Crystal; Space group; Case; Theory; Formation enthalpy [eV per atom]; measured
Ba2MnCu2; P-3m1; -; r2SCAN+rVV10; 0.03; -
Sc6SiS5; C2/m, monoclinic; -; r²SCAN; -1.92; -
PbLu15W7ReO48; P1, triclinic; -; r2SCANh; -3.13; -
Na3AlO3; P-1, triclinic; -; r²SCAN; -2.22; -
K2TlIn3O6; C2/m; -; r²SCAN; -1.65; -
V2CrB6; P6/mmm, hexagonal; spin-restricted; r²SCAN; -0.59; -
Cu2S3; C2, monoclinic; -; r2SCAN+rVV10; -0.08; -
Ag3F2; P63/mmc, hexagonal; -; r2SCAN+rVV10; -0.98; -
CaPd2O5; P-1, triclinic; -; r²SCAN; -1.24; -
BaHfSi3O9; P-6c2, hexagonal; -; r²SCAN; -3.31; -
Sc7C2O6; Fm-3m, cubic; -; r²SCAN; -2.86; -
Ho2ZrRu2Si3; Cmcm, orthorhombic; -; r²SCAN; -0.92; -
W9Si18N36F; P3m1; -; r²SCAN; -1.13; -
Rb3(SH)2(SeH); P21/m; -; r2SCAN+rVV10; -0.88; -
K2La2Se3; R-3m, rhombohedral; -; r2SCAN+rVV10; -1.83; -
K2NiF4-type Ca2SiO4; I4/mmm; -; r²SCAN; -3.17; Ca2SiO4 (β, P21/c): formation enthalpy -2308.5 kJ/mol, or -3.418 eV/atom (298 K)